Computed values

1. Na3PO4 (Pmn21, #31), window: 50 350: r2SCAN maximum IR mode intensity (50–350 cm⁻¹) 110 km/mol per formula unit, total IR intensity per unit volume between 50 and 350 cm⁻¹ 6.54 km/mol per Å³, intensity of the strongest IR band in the 50–350 cm⁻¹ region relative to the total IR intensity at all frequencies 4 %, frequency of the highest optical mode at q = 0 neglecting LO–TO splitting 1041 cm⁻¹